formula	system	theory	remark	ΔH(298 K) relative to separated reactants [kJ mol⁻¹]
reactant complex of the gas-phase reaction NH3 + Si(OH)3(Si(OH)3) → SiH(OH)3 + Si(OH)3(NH2)	singlet; second reactant: a molecular model of an oxygen vacancy, which is an Si-Si bond; surface modeled: silica	PW6B95-D3(BJ)//ωB97X-D3(BJ)	not checked against measurements	-38.1
precursor complex for gas-phase formation of WH(O)(BH2O)Cl2 by addition of WO2Cl2 and BH3	singlet	PW6B95-D3(BJ)//ωB97X-D3(BJ)	not checked against measurements	-40.2
reactant complex of the gas-phase reaction HfCpCl3 + Si(OCH3)(OSiH3)3 → Hf(CH3O)CpCl2 + SiCl(OSiH3)3	singlet; second reactant: a molecular model of a methoxy group; surface modeled: silica	PBE0-D3(BJ)//ωB97X-D3(BJ)	not checked against measurements	-57.8
precursor complex for gas-phase formation of Mo(OH)2Cl4 by addition of MoOCl4 and H2O	singlet	PBE0-D3(BJ)//ωB97X-D3(BJ)	not checked against measurements	-50.1
reactant complex of the gas-phase abstraction Ni(dmap)2 + H → Ni(CH3N(CH3)CH2CH(CH2)O)(dmap) + H2	doublet; dmap: 1-dimethylamino-2-propoxide	r2SCAN-D4//ωB97X-D3(BJ)	not checked against measurements	-109.8
the reactant complex of the gas-phase oxidative addition RhCp(CO) + CH3CH2I → Rh(C2H5)CpI(CO)	singlet	PW6B95-D3(BJ)//ωB97X-D3(BJ)	not checked against measurements	-119.5
the reactant complex of the gas-phase protolysis TaCl5 + CH3CH(CH3)OH → Ta(CH3CH(CH3)O)Cl4 + HCl	singlet	r2SCAN-D4//ωB97X-D3(BJ)	not checked against measurements	-92.9
intermediate in the gas-phase formation of RuH(CH2CHCH2)2(SiHCl2) from Ru(CH2CHCH2)2 and SiH2Cl2 via oxidative addition	singlet, with both the old and the new bonds	PBE0-D3(BJ)//ωB97X-D3(BJ)	not checked against measurements	-170.0
reactant-complex minimum on the gas-phase potential energy surface for CH3CH2OH + Si(NH2)4 → NH3 + Si(NH2)3(OCH2CH3)	singlet; second reactant: a molecular model of an amino group; surface modeled: silicon nitride	r2SCAN-D4//ωB97X-D3(BJ)	not checked against measurements	-30.8
product complex of the gas-phase protolysis CoCp2 + HCl → CoCpCl + CpH	doublet	PW6B95-D3(BJ)//ωB97X-D3(BJ)	not checked against measurements	-17.0
reactant complex of the gas-phase reaction Hf(CH3O)3Cp + Si(NH2)4 → Hf(CH3O)3(NH2) + Si(NH2)3(cyclo[CHCHCHCHCH])	singlet; second reactant: a molecular model of an amino group; surface modeled: silicon nitride	ωB97M-V//ωB97X-D3(BJ)	not checked against measurements	-59.2
SiCl2(CH3)(CH2CH2CH3)···SiCl(OSiH3)3 product complex formed from SiCl3(CH2CH2CH3) and Si(CH3)(OSiH3)3 in the gas phase	singlet; second reactant: a molecular model of a methyl; surface modeled: a low-k organosilicate	PBE0-D3(BJ)//ωB97X-D3(BJ)	not checked against measurements	-29.5
an intermediate of the gas-phase ligand exchange AlH(CH3)2 + Al(C2H5)3 → Al(C2H5)(CH3)2 + AlH(C2H5)2	singlet, with both the old and the new bonds	PBE0-D3(BJ)//ωB97X-D3(BJ)	not checked against measurements	-127.5
reactant adduct of the vapor-phase abstraction step Al(CH3)2Cl + SiH3 → Al(CH3)2 + SiH3Cl	doublet	ωB97M-V//ωB97X-D3(BJ)	not checked against measurements	-23.2
reactant adduct of the vapor-phase abstraction step Zn(C2H5)2 + OH → Zn(C2H4)(C2H5) + H2O	doublet	ωB97M-V//ωB97X-D3(BJ)	not checked against measurements	-169.5
post-reactive complex for TiF4 + SiH(CH3)3 → TiHF3 + SiF(CH3)3 (ligand exchange, gas phase)	singlet	PW6B95-D3(BJ)//ωB97X-D3(BJ)	not checked against measurements	4.4
reactant complex of the gas-phase reaction Al(CH3)3 + cyclo[NHSiH2NHSiH2] → Al(cyclo[NSiH2NHSiH2])(CH3)2 + CH4	singlet; second reactant: a molecular model of a silazane ring of two Si; surface modeled: silicon nitride	r2SCAN-D4//ωB97X-D3(BJ)	not checked against measurements; a structure keeps a stray imaginary mode	-86.4
post-reactive complex for Si(OCH3)4 + AlH3 → SiH(OCH3)3 + AlH2(CH3O) (ligand exchange, gas phase)	singlet	r2SCAN-D4//ωB97X-D3(BJ)	not checked against measurements	-128.3
product complex of the gas-phase ligand exchange Pt(acac)2 + BH3 → PtH(acac) + BH2OC(CH3)(CHC(CH3)(O))	singlet; acac: acetylacetonate	ωB97M-V//ωB97X-D3(BJ)	not checked against measurements	-161.8
product complex of the gas-phase ligand exchange Ni(CH2CHCH2)Cp + SiH2Cl2 → NiCpCl + SiH2ClCH2CHCH2	singlet	ωB97M-V//ωB97X-D3(BJ)	not checked against measurements	-23.1
product complex of the gas-phase protolysis CoCp(CO)2 + HCOOH → Co(HCOO)(CO)2 + CpH	singlet	PBE0-D3(BJ)//ωB97X-D3(BJ)	not checked against measurements	62.3
post-reactive complex for Rh(CH2CHCH2)3 + AlI3 → Rh(CH2CHCH2)2I + Al(CH2CHCH2)I2 (ligand exchange, gas phase)	singlet	r2SCAN-D4//ωB97X-D3(BJ)	not checked against measurements	-83.7
entrance-channel complex of the gas-phase TiF4 + N2H4 → Ti(NH2NH)F3 + HF protolysis	singlet	ωB97M-V//ωB97X-D3(BJ)	not checked against measurements	-79.7
prereaction complex for gas-phase formation of NiHCl(PF3)3 from Ni(PF3)3 and HCl by oxidative addition (OA)	singlet	r2SCAN-D4//ωB97X-D3(BJ)	not checked against measurements	-49.6
the reactant complex of the gas-phase ligand exchange WO2Cl2 + SiH3N(CH3)2 → WO2(N(CH3)2)Cl + SiH3Cl	singlet	ωB97M-V//ωB97X-D3(BJ)	not checked against measurements	-75.7
TiF4·(CH3)2NNH2 adduct preceding gas-phase protolysis to Ti(CH3N(CH3)NH)F3 and HF	singlet	PW6B95-D3(BJ)//ωB97X-D3(BJ)	not checked against measurements	-84.2
prereaction complex in the gas-phase formation of Mo(OSiCl(OSiH3)2)Cl4 from MoCl5 and Si(O)(OSiH3)2	doublet; second reactant: a molecular model of a silanone, which is an Si=O; surface modeled: silica	PW6B95-D3(BJ)//ωB97X-D3(BJ)	not checked against measurements	-58.8
the reactant complex of the gas-phase reaction HfCl4 + Si(OH)(OSiH3)3 → Hf(OSi(OSiH3)3)Cl3 + HCl	singlet; second reactant: a molecular model of a lone silanol; surface modeled: silica	ωB97M-V//ωB97X-D3(BJ)	not checked against measurements	-91.6
reactant complex of the gas-phase ligand exchange Ir(acac)(CO)2 + Al(CH3)3 → Ir(CH3)(CO)2 + Al(acac)(CH3)2	singlet; acac: acetylacetonate	PW6B95-D3(BJ)//ωB97X-D3(BJ)	not checked against measurements	-51.7
intermediate of the gas-phase protolysis Ir(acac)(cod) + HI → Ir(cod)I + Hacac	singlet, whose only reacting bonds are the old Ir-O and the new Ir-I, off the path; Hacac: acetylacetone (enol), acac: acetylacetonate, cod: 1,5-cyclooctadiene	r2SCAN-D4//ωB97X-D3(BJ)	not checked against measurements	-94.6
reactant complex of the gas-phase oxidative addition Ru(C2H5)Cp(CO) + NH3 → RuH(C2H5)(NH2)Cp(CO)	singlet	PBE0-D3(BJ)//ωB97X-D3(BJ)	not checked against measurements	-49.1
intermediate in the gas-phase exchange of ligands between Al(CH3)3 and AlH3 to give AlH(CH3)2 and AlH2(CH3)	singlet, with both the old and the new bonds	PW6B95-D3(BJ)//ωB97X-D3(BJ)	not checked against measurements	-123.7